Relaxed structures from a DFT study of Ga on Si's site at the threading edge (a-type) dislocation in SiC (P63mc)

They can include metastable forms and reference structures, such as a clean host or a free molecule. Learned potentials proposed many of the starting structures, and made any amorphous part.

The defect in the dipole's cell (C240GaSi239, charge +1), relaxed in r2SCAN:
480
Lattice="13.9724 -16.1839 0.0157 16.7774 16.1839 -0.0009 0 0 10.0766" pbc="T T T"
Si 19.748 -5.748 0.013
Si 3.006 -3.272 0.006
Si 8.9 -3.331 0.009
Si 11.848 -3.2 0.009
Si 9.944 -0.523 0.008
Si 12.958 -0.447 0.007
Si 16.016 -0.393 0.012
Si 23.358 -0.28 0.023
Si 4.051 2.11 0.011
Si 7.649 2.1 0.024
Si 10.848 2.244 0.005
Si 9.01 4.917 0.002
Si 16.809 13.045 0
Si 4.804 -0.774 0.077
Si 7.11 -0.802 0.111
Si 19.167 -0.266 0.058
C 5.955 -3.475 1.849
C 14.848 -13.966 1.899
C 13.499 -11.274 1.897
C 16.63 -11.312 1.908
C 10.435 -11.244 1.888
C 8.998 -8.595 1.883
C 12.039 -8.603 1.892
C 15.116 -8.589 1.901
C 18.23 -8.568 1.907
C 21.331 -8.537 1.91
C 7.482 -6.011 1.876
C 10.502 -5.963 1.887
C 13.528 -5.904 1.896
C 16.614 -5.847 1.9
C 19.745 -5.739 1.914
C 22.889 -5.744 1.908
C 8.905 -3.365 1.885
C 3.019 -3.267 1.887
C 11.85 -3.224 1.897
C 14.883 -3.166 1.9
C 18.012 -3.062 1.906
C 24.594 -3.064 1.904
C 21.326 -2.995 1.873
C 7.294 -0.758 1.937
C 4.675 -0.683 1.927
C 1.835 -0.494 1.875
C 10.034 -0.543 1.887
C 12.974 -0.456 1.893
C 15.993 -0.394 1.901
C 26.533 -0.406 1.899
C 29.59 -0.443 1.897
C 23.492 -0.236 1.877
C 18.989 -0.145 1.903
C 4.11 2.097 1.897
C 7.509 2.06 1.905
C 10.779 2.216 1.896
C 13.884 2.298 1.888
C 25.509 2.327 1.879
C 28.521 2.254 1.89
C 16.859 2.393 1.873
C 22.605 2.495 1.852
C 19.733 2.576 1.852
C 5.821 4.817 1.894
C 8.979 4.891 1.903
C 12.104 4.978 1.894
C 15.16 5.036 1.885
C 24.198 5.029 1.875
C 18.157 5.104 1.877
C 21.182 5.134 1.877
C 22.723 7.646 1.877
C 10.467 7.681 1.894
C 13.561 7.702 1.888
C 16.611 7.715 1.883
C 19.65 7.689 1.879
C 21.198 10.213 1.874
C 18.174 10.328 1.883
C 12.049 10.395 1.887
C 15.135 10.378 1.885
C 16.814 13.03 1.886
C 13.756 13.065 1.887
Si 13.216 -14.859 2.526
Si 11.926 -12.159 2.524
Si 15.021 -12.184 2.524
Si 10.503 -9.488 2.524
Si 13.566 -9.494 2.526
Si 16.67 -9.495 2.527
Si 19.788 -9.508 2.526
Si 8.999 -6.859 2.523
Si 5.945 -6.82 2.521
Si 12.028 -6.837 2.525
Si 15.09 -6.788 2.526
Si 18.208 -6.72 2.527
Si 21.319 -6.675 2.528
Si 4.447 -4.252 2.515
Si 7.452 -4.295 2.516
Si 10.418 -4.213 2.523
Si 13.406 -4.121 2.525
Si 16.501 -4.041 2.527
Si 26.124 -3.997 2.531
Si 19.716 -3.865 2.53
Si 22.927 -3.901 2.52
Si 5.975 -1.775 2.512
Si 8.726 -1.62 2.523
Si 3.189 -1.506 2.533
Si 11.569 -1.44 2.522
Si 14.56 -1.381 2.517
Si 17.675 -1.278 2.511
Si 24.89 -1.286 2.527
Si 28.001 -1.345 2.529
Ga 21.637 -1.083 2.544
Si 5.718 0.973 2.471
Si 9.285 1.179 2.507
Si 2.374 1.254 2.505
Si 12.438 1.32 2.515
Si 15.472 1.387 2.512
Si 26.935 1.363 2.523
Si 18.398 1.531 2.493
Si 23.963 1.47 2.515
Si 4.212 3.914 2.502
Si 7.422 3.898 2.502
Si 10.592 4.022 2.512
Si 13.68 4.092 2.516
Si 25.662 4.084 2.519
Si 16.698 4.16 2.512
Si 22.661 4.233 2.518
Si 19.683 4.289 2.518
Si 8.927 6.728 2.516
Si 12.032 6.784 2.517
Si 15.098 6.813 2.518
Si 18.128 6.842 2.519
Si 21.181 6.849 2.521
Si 24.234 6.766 2.52
Si 19.663 9.415 2.52
Si 10.471 9.507 2.514
Si 13.581 9.49 2.517
Si 16.637 9.472 2.519
Si 15.252 12.149 2.518
Si 18.264 12.078 2.521
Si 17.062 14.804 2.516
Si 21.139 1.728 2.566
C 5.954 -1.865 4.328
C 13.264 -14.866 4.425
C 11.945 -12.168 4.419
C 15.038 -12.187 4.424
C 10.507 -9.5 4.415
C 13.573 -9.501 4.421
C 16.676 -9.495 4.429
C 19.791 -9.517 4.435
C 8.999 -6.874 4.406
C 12.025 -6.85 4.416
C 5.941 -6.835 4.401
C 15.086 -6.795 4.426
C 18.21 -6.716 4.435
C 21.321 -6.675 4.437
C 4.44 -4.282 4.387
C 7.452 -4.328 4.391
C 10.412 -4.24 4.406
C 13.385 -4.136 4.42
C 16.482 -4.051 4.432
C 26.152 -4.007 4.433
C 22.952 -3.884 4.441
C 19.716 -3.821 4.446
C 8.748 -1.696 4.402
C 3.231 -1.529 4.407
C 11.521 -1.468 4.416
C 14.492 -1.408 4.414
C 28.057 -1.358 4.422
C 17.576 -1.328 4.399
C 24.968 -1.302 4.419
C 5.663 1.054 4.417
C 9.26 1.178 4.424
C 2.412 1.258 4.416
C 12.384 1.309 4.421
C 26.983 1.35 4.417
C 15.41 1.377 4.417
C 24.001 1.434 4.408
C 18.319 1.545 4.407
C 21.163 1.663 4.373
C 4.216 3.924 4.412
C 7.412 3.871 4.416
C 10.578 4.011 4.417
C 13.66 4.078 4.417
C 16.679 4.149 4.411
C 25.671 4.066 4.414
C 19.676 4.242 4.398
C 22.668 4.206 4.397
C 8.92 6.716 4.419
C 12.025 6.776 4.418
C 15.094 6.8 4.413
C 18.127 6.822 4.404
C 21.176 6.828 4.399
C 24.233 6.754 4.405
C 19.66 9.398 4.399
C 10.471 9.506 4.42
C 13.589 9.48 4.415
C 16.645 9.459 4.407
C 15.279 12.137 4.41
C 18.283 12.065 4.4
C 17.114 14.787 4.411
C 21.907 -1.158 4.5
Si 14.881 -13.971 5.047
Si 10.449 -11.257 5.045
Si 13.514 -11.282 5.044
Si 16.637 -11.316 5.041
Si 9.001 -8.604 5.043
Si 12.041 -8.614 5.044
Si 15.116 -8.598 5.045
Si 18.233 -8.575 5.047
Si 21.329 -8.547 5.048
Si 7.477 -6.031 5.042
Si 10.494 -5.981 5.044
Si 13.516 -5.919 5.045
Si 16.603 -5.86 5.048
Si 19.753 -5.737 5.048
Si 5.95 -3.522 5.046
Si 8.891 -3.421 5.049
Si 3.044 -3.283 5.035
Si 11.817 -3.244 5.044
Si 14.845 -3.186 5.046
Si 4.787 -0.703 5.002
Si 26.605 -0.416 5.044
Si 7.495 2.018 5.04
Si 4.109 2.111 5.024
Si 10.745 2.211 5.04
Si 28.559 2.243 5.047
Si 13.829 2.291 5.046
Si 25.543 2.3 5.048
Si 5.819 4.806 5.032
Si 8.966 4.869 5.029
Si 12.086 4.97 5.036
Si 15.14 5.031 5.041
Si 24.211 5.021 5.043
Si 18.151 5.09 5.044
Si 21.182 5.11 5.037
Si 22.719 7.634 5.041
Si 10.462 7.672 5.035
Si 13.56 7.696 5.037
Si 16.612 7.707 5.039
Si 19.65 7.68 5.039
Si 21.195 10.199 5.04
Si 18.185 10.321 5.036
Si 12.063 10.389 5.037
Si 15.149 10.37 5.037
Si 16.848 13.021 5.036
Si 13.797 13.058 5.034
Si 22.89 -5.745 5.052
Si 17.987 -3.089 5.055
Si 24.642 -3.065 5.051
Si 21.382 -2.908 5.103
Si 7.261 -1.017 5.097
Si 9.954 -0.56 5.065
Si 1.913 -0.504 5.057
Si 12.885 -0.469 5.051
Si 29.657 -0.452 5.053
Si 15.84 -0.38 5.057
Si 23.532 -0.304 5.05
Si 18.592 -0.087 5.147
Si 16.791 2.405 5.06
Si 19.723 2.52 5.066
Si 22.646 2.467 5.051
C 14.868 -13.967 6.941
C 13.506 -11.27 6.934
C 16.628 -11.308 6.936
C 10.442 -11.244 6.929
C 9.005 -8.578 6.922
C 12.04 -8.595 6.931
C 15.115 -8.587 6.938
C 18.232 -8.577 6.945
C 21.332 -8.544 6.947
C 7.483 -5.999 6.916
C 10.493 -5.946 6.925
C 13.519 -5.898 6.934
C 16.609 -5.85 6.944
C 19.745 -5.743 6.946
C 22.875 -5.726 6.949
C 5.951 -3.499 6.907
C 3.038 -3.28 6.904
C 8.868 -3.35 6.915
C 11.812 -3.219 6.927
C 14.857 -3.166 6.935
C 17.996 -3.074 6.948
C 24.594 -3.058 6.947
C 5.13 -0.784 6.876
C 6.768 -0.807 6.89
C 2.036 -0.509 6.938
C 9.803 -0.547 6.942
C 12.865 -0.465 6.935
C 29.681 -0.45 6.94
C 15.903 -0.409 6.934
C 26.605 -0.416 6.933
C 18.937 -0.314 6.907
C 23.568 -0.325 6.926
C 4.109 2.115 6.927
C 7.585 2.092 6.937
C 10.794 2.232 6.936
C 28.546 2.249 6.935
C 13.874 2.296 6.936
C 25.527 2.309 6.931
C 16.863 2.367 6.938
C 22.635 2.547 6.901
C 19.746 2.569 6.912
C 5.83 4.799 6.933
C 8.994 4.904 6.925
C 12.108 4.989 6.928
C 15.164 5.034 6.928
C 18.161 5.113 6.919
C 24.208 5.056 6.919
C 21.182 5.17 6.901
C 10.467 7.689 6.93
C 13.565 7.708 6.928
C 16.614 7.724 6.921
C 19.647 7.708 6.913
C 22.723 7.669 6.915
C 21.195 10.222 6.912
C 18.18 10.337 6.916
C 12.05 10.402 6.93
C 15.144 10.385 6.924
C 16.845 13.033 6.919
C 13.777 13.068 6.923
C 21.296 -2.875 6.988
Si 4.576 -2.492 7.546
Si 22.343 0.848 7.55
Si 16.523 -13.11 7.57
Si 13.361 -13.047 7.567
Si 11.994 -10.366 7.565
Si 15.083 -10.39 7.565
Si 18.228 -10.432 7.568
Si 8.969 -10.311 7.564
Si 7.489 -7.712 7.562
Si 10.522 -7.702 7.564
Si 13.566 -7.69 7.565
Si 16.659 -7.674 7.567
Si 19.772 -7.614 7.568
Si 22.873 -7.584 7.57
Si 5.955 -5.181 7.563
Si 8.96 -5.095 7.567
Si 11.965 -5.005 7.564
Si 15.019 -4.968 7.566
Si 18.128 -4.895 7.568
Si 24.485 -4.859 7.569
Si 21.303 -4.784 7.576
Si 7.338 -2.545 7.569
Si 10.242 -2.329 7.565
Si 13.25 -2.257 7.564
Si 16.323 -2.206 7.567
Si 26.256 -2.187 7.567
Si 19.506 -2.089 7.572
Si 23.077 -2.074 7.581
Si 3.756 0.341 7.567
Si 8.084 0.338 7.587
Si 0.562 0.447 7.56
Si 11.226 0.455 7.571
Si 14.279 0.519 7.574
Si 25.175 0.546 7.57
Si 28.215 0.482 7.569
Si 17.268 0.612 7.595
Si 20.121 0.889 7.558
Si 5.839 2.928 7.57
Si 9.122 3.095 7.559
Si 12.273 3.198 7.563
Si 27.082 3.178 7.566
Si 15.312 3.265 7.571
Si 24.14 3.329 7.562
Si 18.253 3.389 7.567
Si 21.201 3.482 7.553
Si 7.387 5.776 7.554
Si 10.517 5.867 7.556
Si 13.611 5.923 7.559
Si 16.642 5.976 7.56
Si 19.66 5.996 7.56
Si 22.718 5.959 7.561
Si 21.189 8.513 7.559
Si 12.018 8.603 7.556
Si 15.096 8.616 7.557
Si 18.142 8.595 7.557
Si 19.726 11.16 7.556
Si 13.632 11.289 7.555
Si 16.702 11.265 7.555
Si 18.422 13.902 7.555
Si 15.38 13.961 7.553
C 8.956 -10.306 9.445
C 7.492 -7.696 9.442
C 5.959 -5.151 9.434
C 8.978 -5.077 9.449
C 4.52 -2.478 9.429
C 7.398 -2.503 9.435
C 3.566 0.369 9.435
C 8.286 0.378 9.443
C 20.411 0.887 9.437
C 22.046 0.861 9.431
C 24.103 3.33 9.431
C 18.296 3.388 9.431
C 21.202 3.528 9.417
C 16.656 5.979 9.445
C 19.664 6.011 9.438
C 22.72 5.975 9.437
C 21.193 8.523 9.44
C 15.095 8.622 9.449
C 18.138 8.601 9.444
C 19.712 11.166 9.445
C 16.685 11.274 9.449
C 18.371 13.914 9.446
C 15.33 13.97 9.448
C 14.435 -15.724 9.459
C 16.493 -13.101 9.473
C 13.323 -13.037 9.462
C 11.979 -10.357 9.456
C 15.073 -10.381 9.466
C 18.228 -10.432 9.474
C 10.523 -7.693 9.452
C 13.568 -7.678 9.461
C 16.664 -7.664 9.468
C 19.772 -7.603 9.474
C 22.875 -7.579 9.474
C 11.982 -4.986 9.458
C 15.039 -4.95 9.463
C 18.143 -4.876 9.47
C 24.47 -4.852 9.469
C 21.305 -4.786 9.469
C 10.296 -2.304 9.454
C 13.306 -2.238 9.46
C 16.378 -2.183 9.466
C 26.204 -2.181 9.467
C 19.562 -2.06 9.485
C 23.017 -2.077 9.483
C 11.344 0.477 9.452
C 14.39 0.531 9.461
C 28.128 0.492 9.46
C 17.446 0.605 9.461
C 25.043 0.561 9.454
C 5.845 2.887 9.468
C 9.159 3.112 9.467
C 12.32 3.212 9.459
C 27.043 3.19 9.45
C 15.364 3.274 9.451
C 7.39 5.779 9.462
C 10.532 5.877 9.46
C 13.628 5.932 9.453
C 12.018 8.61 9.454
C 13.614 11.297 9.45
Si 14.818 -13.961 10.086
Si 13.486 -11.263 10.084
Si 16.612 -11.303 10.088
Si 10.425 -11.233 10.081
Si 8.998 -8.569 10.081
Si 12.036 -8.588 10.082
Si 15.111 -8.58 10.084
Si 18.231 -8.574 10.086
Si 21.332 -8.539 10.088
Si 7.483 -5.975 10.081
Si 10.501 -5.938 10.082
Si 13.529 -5.886 10.083
Si 16.619 -5.84 10.083
Si 22.878 -5.734 10.085
Si 5.951 -3.434 10.064
Si 14.891 -3.15 10.083
Si 18.029 -3.056 10.084
Si 24.568 -3.045 10.086
Si 21.308 -2.928 10.078
Si 1.904 -0.497 10.068
Si 26.504 -0.4 10.088
Si 29.597 -0.44 10.087
Si 13.93 2.311 10.08
Si 25.476 2.321 10.076
Si 28.497 2.258 10.082
Si 16.928 2.382 10.073
Si 22.577 2.538 10.057
Si 19.819 2.567 10.058
Si 5.83 4.797 10.072
Si 12.129 5.001 10.078
Si 15.184 5.049 10.077
Si 18.184 5.122 10.076
Si 24.193 5.058 10.075
Si 21.188 5.195 10.081
Si 10.475 7.695 10.074
Si 13.569 7.718 10.075
Si 16.618 7.732 10.077
Si 19.651 7.725 10.079
Si 22.728 7.684 10.078
Si 21.199 10.245 10.078
Si 18.17 10.344 10.077
Si 12.042 10.411 10.071
Si 15.133 10.395 10.074
Si 13.743 13.081 10.073

The defect in the dipole's cell (C240GaSi239, charge +1), relaxed in r2SCAN:
480
Lattice="13.9724 -16.1839 0.0157 16.7774 16.1839 -0.0009 0 0 10.0766" pbc="T T T"
Si 19.752 -5.74 0.014
Si 3.012 -3.264 0.003
Si 11.867 -3.205 0.007
Si 14.911 -3.148 0.008
Si 18.044 -3.056 0.014
Si 9.966 -0.531 0.005
Si 16.029 -0.384 0.013
Si 26.497 -0.407 0.012
Si 23.34 -0.29 0.018
Si 7.636 2.07 0.014
Si 9.002 4.905 0.003
Si 4.822 -0.755 0.059
Si 19.168 -0.256 0.066
C 5.971 -3.463 1.841
C 7.389 -1.005 1.789
C 19.724 2.596 1.838
C 14.82 -13.956 1.9
C 10.423 -11.253 1.889
C 13.487 -11.273 1.898
C 16.612 -11.296 1.909
C 8.997 -8.598 1.88
C 12.038 -8.611 1.891
C 15.113 -8.586 1.901
C 18.234 -8.567 1.91
C 21.33 -8.543 1.912
C 7.486 -6.013 1.87
C 10.514 -5.981 1.882
C 13.535 -5.907 1.896
C 16.622 -5.85 1.901
C 19.762 -5.724 1.916
C 22.893 -5.745 1.909
C 8.939 -3.414 1.869
C 3.041 -3.238 1.887
C 11.866 -3.228 1.896
C 14.898 -3.168 1.902
C 18.025 -3.066 1.906
C 24.612 -3.074 1.907
C 21.376 -2.909 1.905
C 4.73 -0.619 1.929
C 1.852 -0.481 1.874
C 10.058 -0.54 1.895
C 12.987 -0.457 1.889
C 15.988 -0.387 1.893
C 26.523 -0.413 1.902
C 29.593 -0.442 1.899
C 23.415 -0.305 1.908
C 18.955 -0.137 1.897
C 7.47 1.955 1.904
C 4.033 2.145 1.892
C 10.778 2.212 1.893
C 13.882 2.3 1.883
C 25.485 2.305 1.882
C 28.503 2.251 1.893
C 16.847 2.408 1.854
C 22.591 2.485 1.854
C 5.812 4.8 1.897
C 8.96 4.857 1.903
C 12.097 4.974 1.893
C 15.155 5.042 1.88
C 24.192 5.026 1.875
C 18.153 5.116 1.873
C 21.181 5.137 1.876
C 22.724 7.649 1.874
C 10.461 7.668 1.895
C 13.56 7.701 1.888
C 16.612 7.725 1.881
C 19.653 7.698 1.877
C 21.207 10.225 1.87
C 18.185 10.342 1.881
C 12.053 10.388 1.889
C 15.14 10.381 1.885
C 16.824 13.037 1.886
C 13.765 13.063 1.888
Si 13.194 -14.857 2.53
Si 11.912 -12.161 2.526
Si 15.003 -12.175 2.527
Si 10.498 -9.495 2.524
Si 13.563 -9.495 2.527
Si 16.664 -9.481 2.529
Si 19.789 -9.508 2.531
Si 9.005 -6.866 2.52
Si 5.949 -6.822 2.518
Si 12.04 -6.848 2.524
Si 15.097 -6.787 2.528
Si 18.216 -6.711 2.532
Si 21.324 -6.674 2.535
Si 7.466 -4.304 2.511
Si 4.453 -4.244 2.511
Si 10.455 -4.242 2.519
Si 13.427 -4.122 2.527
Si 16.517 -4.041 2.534
Si 26.137 -4.006 2.534
Si 22.963 -3.914 2.542
Si 19.715 -3.841 2.546
Si 5.981 -1.766 2.518
Si 8.828 -1.698 2.522
Si 3.216 -1.474 2.537
Si 11.603 -1.442 2.528
Si 14.578 -1.379 2.524
Si 17.664 -1.278 2.531
Si 24.899 -1.303 2.541
Si 27.999 -1.347 2.533
Si 5.512 1.096 2.509
Si 9.322 1.168 2.521
Si 2.326 1.274 2.512
Si 12.452 1.316 2.516
Si 15.481 1.39 2.513
Si 26.917 1.358 2.529
Si 23.929 1.453 2.531
Si 18.388 1.559 2.497
Si 4.178 3.949 2.509
Si 7.403 3.862 2.512
Si 10.593 4.015 2.514
Si 13.683 4.091 2.515
Si 25.645 4.072 2.522
Si 16.695 4.164 2.512
Si 22.655 4.229 2.525
Si 19.675 4.298 2.524
Si 8.92 6.715 2.519
Si 12.033 6.778 2.518
Si 15.1 6.814 2.517
Si 18.128 6.847 2.518
Si 21.182 6.849 2.521
Si 24.231 6.761 2.52
Si 19.668 9.42 2.519
Si 10.475 9.497 2.519
Si 13.587 9.486 2.518
Si 16.643 9.478 2.519
Si 15.26 12.15 2.519
Si 18.277 12.092 2.521
Si 17.067 14.808 2.517
Si 21.784 -1.152 2.603
Si 21.11 1.782 2.616
C 5.976 -1.835 4.324
C 13.251 -14.864 4.427
C 11.937 -12.171 4.421
C 15.028 -12.183 4.426
C 10.506 -9.503 4.414
C 13.571 -9.504 4.422
C 16.673 -9.49 4.431
C 19.791 -9.524 4.439
C 9.005 -6.873 4.403
C 12.033 -6.857 4.414
C 5.947 -6.827 4.398
C 15.089 -6.802 4.427
C 18.218 -6.72 4.438
C 21.326 -6.685 4.442
C 4.45 -4.268 4.381
C 7.462 -4.324 4.385
C 10.433 -4.252 4.4
C 13.396 -4.141 4.42
C 16.486 -4.072 4.436
C 26.161 -4.013 4.436
C 8.781 -1.715 4.393
C 3.253 -1.507 4.409
C 11.538 -1.472 4.418
C 14.497 -1.406 4.418
C 17.513 -1.361 4.38
C 28.06 -1.357 4.426
C 24.973 -1.307 4.426
C 21.939 -1.229 4.412
C 5.59 1.09 4.427
C 9.261 1.167 4.429
C 2.389 1.271 4.419
C 12.384 1.303 4.421
C 26.972 1.346 4.421
C 15.413 1.369 4.413
C 23.985 1.428 4.411
C 18.308 1.639 4.351
C 21.145 1.654 4.38
C 4.197 3.937 4.417
C 7.402 3.855 4.419
C 10.576 4.002 4.418
C 13.66 4.074 4.414
C 25.664 4.061 4.415
C 16.668 4.166 4.408
C 22.671 4.212 4.401
C 19.677 4.278 4.4
C 8.919 6.703 4.422
C 12.028 6.768 4.418
C 15.094 6.808 4.411
C 18.126 6.837 4.402
C 21.182 6.842 4.397
C 24.236 6.758 4.404
C 19.667 9.41 4.396
C 10.48 9.488 4.424
C 13.594 9.48 4.415
C 16.651 9.47 4.406
C 15.287 12.141 4.41
C 18.295 12.078 4.4
C 17.122 14.795 4.412
C 22.97 -3.925 4.453
C 19.723 -3.828 4.451
Si 10.438 -11.262 5.045
Si 13.502 -11.282 5.046
Si 16.622 -11.303 5.046
Si 9 -8.606 5.041
Si 12.041 -8.62 5.044
Si 15.113 -8.596 5.047
Si 18.234 -8.573 5.05
Si 7.483 -6.033 5.037
Si 10.506 -5.992 5.042
Si 13.524 -5.922 5.045
Si 5.96 -3.516 5.036
Si 8.918 -3.444 5.043
Si 3.054 -3.269 5.032
Si 11.836 -3.25 5.043
Si 14.859 -3.184 5.045
Si 4.804 -0.671 5.009
Si 12.913 -0.476 5.049
Si 15.904 -0.412 5.035
Si 26.6 -0.421 5.049
Si 23.517 -0.316 5.039
Si 7.488 2.017 5.048
Si 4.069 2.136 5.041
Si 10.757 2.207 5.046
Si 28.544 2.241 5.05
Si 13.847 2.28 5.041
Si 16.807 2.403 5.041
Si 19.715 2.533 5.036
Si 22.609 2.462 5.039
Si 5.81 4.806 5.036
Si 8.968 4.86 5.031
Si 12.093 4.962 5.036
Si 15.143 5.034 5.037
Si 24.201 5.021 5.043
Si 18.149 5.098 5.038
Si 21.181 5.118 5.033
Si 22.72 7.638 5.038
Si 10.468 7.66 5.036
Si 13.564 7.694 5.037
Si 16.614 7.713 5.036
Si 19.652 7.684 5.036
Si 21.201 10.205 5.036
Si 18.191 10.328 5.034
Si 12.068 10.382 5.039
Si 15.154 10.372 5.037
Si 16.854 13.026 5.036
Si 13.801 13.057 5.036
Si 14.858 -13.964 5.051
Si 21.331 -8.551 5.052
Si 16.606 -5.864 5.051
Si 22.903 -5.762 5.058
Si 19.759 -5.734 5.051
Si 17.973 -3.063 5.051
Si 24.648 -3.076 5.057
Si 21.396 -2.934 5.088
Si 7.309 -1.073 5.126
Si 9.984 -0.567 5.063
Si 1.915 -0.495 5.057
Si 29.655 -0.451 5.054
Ga 18.769 -0.097 5.1
Si 25.525 2.293 5.051
C 14.856 -13.964 6.944
C 13.499 -11.272 6.936
C 16.62 -11.304 6.94
C 10.436 -11.248 6.93
C 9.006 -8.58 6.921
C 12.04 -8.6 6.93
C 15.114 -8.588 6.939
C 18.234 -8.579 6.948
C 7.487 -5.999 6.91
C 10.502 -5.953 6.922
C 13.525 -5.901 6.934
C 16.615 -5.856 6.946
C 5.954 -3.498 6.894
C 8.887 -3.36 6.903
C 3.047 -3.271 6.903
C 11.824 -3.223 6.927
C 14.867 -3.169 6.936
C 5.145 -0.777 6.876
C 6.785 -0.81 6.89
C 9.816 -0.555 6.934
C 2.039 -0.503 6.939
C 12.876 -0.468 6.934
C 15.915 -0.415 6.927
C 26.6 -0.419 6.939
C 29.68 -0.449 6.942
C 23.552 -0.335 6.915
C 4.091 2.123 6.937
C 7.581 2.084 6.938
C 10.795 2.226 6.94
C 28.537 2.247 6.938
C 13.875 2.292 6.931
C 25.517 2.301 6.934
C 16.867 2.357 6.93
C 22.631 2.546 6.896
C 19.742 2.569 6.9
C 5.826 4.793 6.936
C 8.99 4.895 6.927
C 12.107 4.984 6.928
C 15.163 5.034 6.924
C 18.159 5.117 6.915
C 24.206 5.056 6.919
C 21.182 5.174 6.899
C 10.467 7.68 6.932
C 13.566 7.706 6.927
C 16.615 7.729 6.919
C 19.648 7.713 6.911
C 22.724 7.672 6.913
C 21.198 10.227 6.908
C 18.185 10.343 6.914
C 12.054 10.397 6.932
C 15.148 10.387 6.924
C 16.851 13.037 6.919
C 13.781 13.067 6.925
C 21.332 -8.551 6.95
C 19.753 -5.743 6.951
C 22.88 -5.736 6.957
C 18.003 -3.078 6.951
C 24.601 -3.063 6.952
C 21.311 -2.874 6.978
C 18.943 -0.335 7.019
Si 7.355 -2.571 7.546
Si 4.585 -2.486 7.542
Si 22.326 0.847 7.544
Si 21.191 3.477 7.544
Si 16.504 -13.102 7.573
Si 13.346 -13.047 7.569
Si 11.985 -10.37 7.565
Si 15.074 -10.387 7.567
Si 18.223 -10.429 7.57
Si 8.962 -10.315 7.564
Si 7.49 -7.715 7.559
Si 10.524 -7.709 7.562
Si 13.566 -7.691 7.565
Si 16.66 -7.672 7.569
Si 19.775 -7.611 7.571
Si 22.876 -7.588 7.574
Si 5.959 -5.185 7.555
Si 8.971 -5.108 7.56
Si 11.975 -5.009 7.562
Si 15.028 -4.967 7.565
Si 18.133 -4.888 7.567
Si 24.489 -4.864 7.571
Si 21.31 -4.773 7.578
Si 10.26 -2.336 7.56
Si 13.269 -2.259 7.561
Si 16.338 -2.2 7.565
Si 26.256 -2.192 7.569
Si 19.5 -2.065 7.59
Si 23.073 -2.08 7.573
Si 3.753 0.347 7.565
Si 8.113 0.337 7.568
Si 0.557 0.449 7.56
Si 11.247 0.449 7.568
Si 14.307 0.512 7.563
Si 25.156 0.537 7.569
Si 28.206 0.479 7.571
Si 17.311 0.582 7.586
Si 20.114 0.89 7.577
Si 5.829 2.928 7.571
Si 9.125 3.089 7.561
Si 12.283 3.192 7.561
Si 27.068 3.172 7.568
Si 15.324 3.255 7.56
Si 24.127 3.325 7.56
Si 18.252 3.383 7.556
Si 7.386 5.773 7.557
Si 10.52 5.859 7.557
Si 13.615 5.918 7.557
Si 16.642 5.975 7.557
Si 19.658 5.994 7.556
Si 22.713 5.957 7.559
Si 21.188 8.512 7.556
Si 12.02 8.597 7.557
Si 15.098 8.615 7.556
Si 18.143 8.597 7.555
Si 19.73 11.165 7.553
Si 13.634 11.287 7.556
Si 16.705 11.266 7.554
Si 18.424 13.906 7.554
Si 15.381 13.961 7.554
C 8.951 -10.309 9.445
C 7.493 -7.698 9.438
C 10.525 -7.7 9.449
C 5.963 -5.152 9.428
C 8.988 -5.09 9.44
C 4.53 -2.466 9.431
C 7.412 -2.54 9.399
C 3.57 0.376 9.436
C 8.305 0.368 9.421
C 22.046 0.859 9.438
C 15.361 3.279 9.441
C 24.096 3.328 9.432
C 18.295 3.394 9.423
C 21.202 3.532 9.41
C 16.654 5.984 9.442
C 19.662 6.016 9.435
C 22.719 5.977 9.436
C 21.194 8.527 9.437
C 15.095 8.623 9.449
C 18.14 8.608 9.443
C 19.718 11.176 9.444
C 16.688 11.278 9.448
C 18.377 13.92 9.445
C 15.334 13.97 9.449
C 14.434 -15.722 9.46
C 16.475 -13.093 9.474
C 13.309 -13.037 9.463
C 11.972 -10.362 9.457
C 15.064 -10.38 9.468
C 18.224 -10.434 9.477
C 13.567 -7.68 9.462
C 16.665 -7.667 9.471
C 19.775 -7.603 9.478
C 22.874 -7.583 9.478
C 11.989 -4.99 9.457
C 15.046 -4.953 9.464
C 18.149 -4.879 9.47
C 24.474 -4.857 9.472
C 21.312 -4.774 9.484
C 10.306 -2.31 9.452
C 13.318 -2.241 9.459
C 16.392 -2.183 9.468
C 26.208 -2.186 9.469
C 19.582 -2.071 9.507
C 23.023 -2.082 9.477
C 11.352 0.472 9.451
C 14.396 0.533 9.452
C 25.029 0.548 9.465
C 28.123 0.488 9.464
C 17.444 0.615 9.464
C 20.418 0.899 9.456
C 5.832 2.878 9.471
C 9.147 3.095 9.473
C 12.318 3.209 9.457
C 27.03 3.184 9.453
C 7.384 5.771 9.465
C 10.524 5.867 9.462
C 13.624 5.931 9.451
C 12.015 8.605 9.456
C 13.615 11.295 9.452
Si 14.8 -13.958 10.087
Si 13.476 -11.263 10.085
Si 16.601 -11.294 10.088
Si 10.415 -11.239 10.082
Si 8.998 -8.574 10.079
Si 12.036 -8.593 10.082
Si 15.11 -8.578 10.085
Si 18.232 -8.57 10.088
Si 21.33 -8.541 10.09
Si 7.488 -5.981 10.074
Si 10.513 -5.949 10.077
Si 13.539 -5.888 10.083
Si 16.627 -5.839 10.084
Si 22.881 -5.734 10.086
Si 5.957 -3.44 10.052
Si 8.921 -3.351 10.069
Si 24.572 -3.051 10.085
Si 21.312 -2.906 10.078
Si 7.122 -0.834 10.077
Si 1.903 -0.493 10.066
Si 12.978 -0.449 10.081
Si 29.592 -0.441 10.088
Si 4.027 2.125 10.073
Si 10.854 2.238 10.078
Si 13.939 2.309 10.074
Si 25.459 2.314 10.079
Si 28.482 2.255 10.085
Si 16.928 2.383 10.065
Si 22.566 2.536 10.06
Si 19.818 2.575 10.06
Si 5.824 4.796 10.072
Si 12.128 4.996 10.076
Si 15.184 5.047 10.072
Si 18.182 5.121 10.072
Si 24.185 5.054 10.075
Si 21.185 5.194 10.08
Si 10.472 7.687 10.075
Si 13.569 7.715 10.074
Si 16.619 7.733 10.075
Si 19.651 7.725 10.076
Si 22.727 7.682 10.076
Si 21.201 10.245 10.073
Si 18.174 10.348 10.075
Si 12.044 10.406 10.073
Si 15.135 10.394 10.074
Si 16.812 13.047 10.076
Si 13.745 13.077 10.074
